DFT results

Calculations on Sn on Si's site next to interstitial H in alpha-quartz SiO2 (space group P3221) (charge 0, spin 1/2, about C1 symmetry, nucleus: O with 2 Si at 1.62 Å, 3.4 Å from the atom with the most spin) with PBEsol on HSE06 geometries yield a ¹⁷O Fermi contact term of -7.36 MHz, an axial component of the ¹⁷O hyperfine tensor, (A∥ − A_iso)/2 of -1.24 MHz, a ¹⁷O quadrupolar coupling constant C_Q of -5.06 MHz and a N↑ − N↓ in the atom's Voronoi cell of 0.019 electrons.
With PBEsol on HSE06 geometries, we obtain for a pair made of magnesium at the zinc position and a vacancy on the zinc sublattice (MgZn–VZn) in ZnO (charge -1, spin 1/2, about Cs symmetry, nucleus: O with 3 Zn at 2.00 to 2.01 Å, with the most spin) a ¹⁷O Fermi contact term of -16.2 MHz, an axial component of the ¹⁷O hyperfine tensor, (A∥ − A_iso)/2 of -54.4 MHz, a ¹⁷O quadrupolar coupling constant C_Q of -2.48 MHz and a N↑ − N↓ in the atom's Voronoi cell of 0.382 electrons.
With hybrid DFT (HSE06), we obtain for an indium–oxygen divacancy (VIn–VO) in c-In2O3 (charge 0, spin 1/2, on the In site with 6 O at a mean 2.19 Å, about C1 symmetry, nucleus: O with 4 In at 2.18 to 2.24 Å, 2.66 Å from the atom with the most spin) (remark: this charge is never the stable one) a ¹⁷O Fermi contact term of -12.1 MHz, an axial component of the ¹⁷O hyperfine tensor, (A∥ − A_iso)/2 of -10.8 MHz, a ¹⁷O quadrupolar coupling constant C_Q of -0.97 MHz, a quadrupolar asymmetry parameter η_Q of 0.77, a N↑ − N↓ in the atom's Voronoi cell of 0.058 electrons and a s contribution to the site's PAW-sphere spin magnetisation of 0.002 electrons.
With PBEsol on HSE06 geometries, we obtain for an interstitial iron atom (Fe_i) in monoclinic HfO2 (space group P21/c) (charge +1, spin 3/2, about Ci symmetry, nucleus: O with 4 Hf at 2.17 to 2.27 Å, 2.61 Å from the atom with the most spin, mean of 2 alike) a ¹⁷O Fermi contact term of -6.51 MHz, an axial component of the ¹⁷O hyperfine tensor, (A∥ − A_iso)/2 of -1.81 MHz, a ¹⁷O quadrupolar coupling constant C_Q of 1.13 MHz and a N↑ − N↓ in the atom's Voronoi cell of 0.028 electrons.
Calculations on lanthanum at the aluminum position (LaAl) in corundum (Al2O3) (charge +2, spin 1, about C1 symmetry, nucleus: O with 3 Al at 1.87 to 1.95 Å, 1 O at 2.12 Å and 1 La at 2.22 Å, 2.12 Å from the atom with the most spin) with DD-PBE0 on HSE06 geometries yield a ¹⁷O Fermi contact term of -38.5 MHz, an axial component of the ¹⁷O hyperfine tensor, (A∥ − A_iso)/2 of -27.7 MHz, a ¹⁷O quadrupolar coupling constant C_Q of -4.82 MHz and a N↑ − N↓ in the atom's Voronoi cell of 0.321 electrons.
With hybrid DFT (HSE06), we obtain for a pair made of fluorine at the oxygen position and an interstitial hydrogen atom (F_O–H_i) in ordered Hf0.5Zr0.5O2 (space group Pc) (polar orthorhombic phase, Hf and Zr in alternate (001) planes, charge +1, spin 1/2, on the O site with 1 Hf and 2 Zr at a mean 2.11 Å, about C1 symmetry, nucleus: O with 2 Hf at 2.14 to 2.18 Å and 2 Zr at 2.14 to 2.18 Å, 2.18 Å from the atom with the most spin) (remark: this charge is never the stable one) a ¹⁷O Fermi contact term of -3.09 MHz, an axial component of the ¹⁷O hyperfine tensor, (A∥ − A_iso)/2 of -6.74 MHz, a ¹⁷O quadrupolar coupling constant C_Q of -0.81 MHz, a quadrupolar asymmetry parameter η_Q of 0.77, a N↑ − N↓ in the atom's Voronoi cell of 0.081 electrons and a PAW-sphere p spin population of the atom of 0.020 electrons.
With hybrid DFT (HSE06), we obtain for a pair made of magnesium at the zinc position and a vacancy on the zinc sublattice (MgZn–VZn) in InGaZnO4 (space group P2/m) (Ga and Zn ordered in rows, charge -1, spin 1/2, about C1 symmetry, nucleus: O with 2 Ga at 1.87 to 2.15 Å and 2 Zn at 2.00 to 2.03 Å, 2.53 Å from the atom with the most spin) (remark: this charge is never the stable one) a ¹⁷O Fermi contact term of -11.0 MHz, an axial component of the ¹⁷O hyperfine tensor, (A∥ − A_iso)/2 of -13.1 MHz, a ¹⁷O quadrupolar coupling constant C_Q of -2.82 MHz, a quadrupolar asymmetry parameter η_Q of 0.20, a N↑ − N↓ in the atom's Voronoi cell of 0.072 electrons and a s contribution to the site's PAW-sphere spin magnetisation of 0.002 electrons.
With r2SCAN on HSE06 geometries, we obtain for phosphorus at the oxygen position (PO) in monoclinic Ga2O3 (charge 0, spin 1/2, on the O site with 3 Ga at a mean 1.91 Å, about Cs symmetry, nucleus: O with 3 Ga at 1.85 to 1.95 Å, 2.83 Å from the atom with the most spin, mean of 2 alike) (remark: this charge is never the stable one; in a test radical the isotropic part was over 25% off the all-electron value) a ¹⁷O Fermi contact term of -36.9 MHz and an axial component of the ¹⁷O hyperfine tensor, (A∥ − A_iso)/2 of -9.40 MHz.
With r2SCAN on HSE06 geometries, we obtain for a pair made of carbon at the oxygen position and an interstitial hydrogen atom (C_O–H_i) in baddeleyite (ZrO2) (charge 0, spin 1/2, on the O site with 3 Zr at a mean 2.09 Å, about C1 symmetry, nucleus: O with 4 Zr at 2.16 to 2.27 Å, 2.88 Å from the atom with the most spin) (remark: this charge is never the stable one; in a test radical the isotropic part was over 25% off the all-electron value) a ¹⁷O Fermi contact term of -13.9 MHz and an axial component of the ¹⁷O hyperfine tensor, (A∥ − A_iso)/2 of -4.62 MHz.
With DD-PBE0 on HSE06 geometries, we obtain for B on Ge's site in α-quartz GeO2 (space group P3121) (charge +1, spin 1, about C1 symmetry, nucleus: O with 1 B at 1.38 Å and 1 Ge at 1.76 Å, 2.38 Å from the atom with the most spin) (remark: a lower, rearranged state exists) a ¹⁷O Fermi contact term of -5.23 MHz, an axial component of the ¹⁷O hyperfine tensor, (A∥ − A_iso)/2 of 2.30 MHz, a ¹⁷O quadrupolar coupling constant C_Q of -7.47 MHz and a N↑ − N↓ in the atom's Voronoi cell of 0.052 electrons.
Calculations on fluorine at the oxygen position (FO) in rutile TiO2 (space group P42/mnm) (charge 0, spin 1/2, about Cs symmetry, nucleus: O with 3 Ti at 1.90 to 2.04 Å, 2.04 Å from the atom with the most spin) with DD-PBE0 on HSE06 geometries yield a ¹⁷O Fermi contact term of 2.94 MHz, an axial component of the ¹⁷O hyperfine tensor, (A∥ − A_iso)/2 of -1.37 MHz and a N↑ − N↓ in the atom's Voronoi cell of 0.012 electrons.
Calculations on a vacancy on the hafnium sublattice (VHf) in zircon-type HfSiO4 (charge -1, spin 1/2, about C1 symmetry, nucleus: O with 1 Si at 1.69 Å and 1 Hf at 2.36 Å, with the most spin) with r2SCAN on HSE06 geometries (remark: this charge is never the stable one; in a test radical the isotropic part was over 25% off the all-electron value) yield a ¹⁷O Fermi contact term of -87.2 MHz and an axial component of the ¹⁷O hyperfine tensor, (A∥ − A_iso)/2 of -118 MHz.
With PBEsol on HSE06 geometries, we obtain for a vacancy of La next to a vacancy of O in hexagonal La2O3 (space group P-3m1) (charge -2, spin 1/2, on the O site with 4 La at a mean 2.39 Å, about Cs symmetry, nucleus: O with 6 La at 2.65 to 2.88 Å, 5.11 Å from the atom with the most spin) a ¹⁷O Fermi contact term of -2.39 MHz, an axial component of the ¹⁷O hyperfine tensor, (A∥ − A_iso)/2 of -0.75 MHz, a ¹⁷O quadrupolar coupling constant C_Q of 0.75 MHz and a N↑ − N↓ in the atom's Voronoi cell of 0.030 electrons.
Calculations on a magnesium–oxygen divacancy (VMg–VO) in MgO (charge -1, spin 1/2, about C4v symmetry, nucleus: O with 6 Mg at 2.09 to 2.14 Å, 2.09 Å from the atom with the most spin, mean of 4 alike) with DD-PBE0 on HSE06 geometries yield a ¹⁷O Fermi contact term of -22.2 MHz, an axial component of the ¹⁷O hyperfine tensor, (A∥ − A_iso)/2 of -3.61 MHz, a ¹⁷O quadrupolar coupling constant C_Q of -0.46 MHz and a N↑ − N↓ in the atom's Voronoi cell of 0.025 electrons.